Computed values

SnSi5 in R32 by GAM -> E_form 0.13 eV per atom
Au2CuSn4 in C2/m, no. 12, at 1 GPa by r2SCAN meta-GGA -> length of lattice vector a 12.73 Å, cell parameter along the b axis 4.167 Å, lattice constant c 7.047 Å, mass per unit volume 9.946 g/cc, average nearest-neighbor distance ⟨dNN⟩ 2.688 Å, shortest center-to-vertex distance in the Sn coordination polyhedron 2.697 Å
Hf3Co4Al in R-3m, no. 166 by PBEsol+DMFT -> maximum long-time d-shell magnetic moment in the paramagnetic phase 0.556 μ_B, largest instantaneous d-electron local moment 1.496 μ_B, quasiparticle mass renormalisation 1.864
Sc2Y2GaAs5 in R-3m, no. 166 by PET-OMAD-S (machine-learned potential) (remark: without LO-TO splitting) -> top zone-centre optical mode 246 cm⁻¹
In4P2NSb in Pmm2, no. 25 by PET-OMat-S (machine-learned potential) (remark: without LO-TO splitting) -> top zone-centre optical mode 452 cm⁻¹
CoFe3Ni4 in P4/mmm, no. 123 by DFT (PBEsol) -> magnetic moment per atom 1.47 μB per atom
BaCdAsF in P4/nmm, +1.5% uniaxial strain along [001] by DFT (PBEsol) (remark: doubtful) -> low-frequency dielectric constant 19.5
Ge2SSe, free-standing 2D crystal by PET-OMat-S (machine-learned potential) (remark: doubtful: it relaxed to a cell whose proportions differ from the given one's by over 8%) -> lowest zone-center optical phonon frequency (negative if imaginary) 74.68 cm⁻¹
Ba4CuAgIn2O8 in I4/mmm, no. 139 by DFT (PBEsol) -> V/N 18.5 A^3/atom
Mn5Al2 in R-3m, no. 166 by SevenNet-0 (machine-learned potential) -> E_form -0.13 eV per atom
PtAgCuAl in Pmmm, -0.8% biaxial strain in the (001) plane by DFT-LDA -> mean density of states in a window of roughly ±0.2 eV centred on EF 0.354 states/eV per atom, avg. Fermi velocity vF 7.397 10⁵ m/s, strain energy 1.441 meV per atom, average in-plane normal stress (+ tensile, − compressive) -2.109 GPa
ZrRhAl in P-62m by OFR2 -> mean density of states in a window of roughly ±0.2 eV centred on EF 0.601 states/eV per atom
CaAu5Pb2 in Immm by DFT (PBEsol) -> V/N 22.6 A^3/atom
InBPSb in P3m1 by r2SCAN meta-GGA -> V/N 21.9 A^3/atom
InAl2BN4 in P2/m, no. 10 by r2SCAN meta-GGA -> calculated band gap 1.57 eV
Ba2CuSi2O7 in P-421m, at 2 GPa by HSE06 hybrid DFT -> calculated band gap 3.59 eV
TiReS3Se in R3m, no. 160 by r2SCAN+D3(BJ) -> calculated band gap 0.00 eV
Sc2CI2 in R-3m, no. 166, started as R-3m by RPA@r2SCAN -> E_form -1.20 eV per atom
UAl2 in Fd-3m, no. 227, +1% uniaxial strain along [001] by r2SCAN meta-GGA -> mean density of states in a window of roughly ±0.2 eV centred on EF 1.400 states/eV per atom, spin polarisation in the vicinity of the Fermi level 59.55 %, largest local spin magnetic moment μ_spin 2.536 μ_B
CsNaBi2Ti4O12 in Amm2, no. 38 by r2SCAN meta-GGA (remark: doubtful) -> conduction-band effective mass 1.25 m_e
PdCd in Pm-3m, no. 221 by PBEsol+SOC (remark: doubtful) -> avg. Fermi velocity vF 7.781 10⁵ m/s
Hf4C2AsS in P-6m2, no. 187, -0.5% uniaxial strain along [0001] by DFT (PBEsol) -> V/N 14.9 A^3/atom
Co2PtAl4 in Imm2, no. 44 by HSE06 hybrid DFT -> mean density of states in a window of roughly ±0.2 eV centred on EF 0.242 states/eV per atom
Ga4BSbAs4 in Imm2, no. 44 by SCAN+rVV10 (remark: doubtful: it includes the strain energy of another functional's geometry) -> E_form -0.14 eV per atom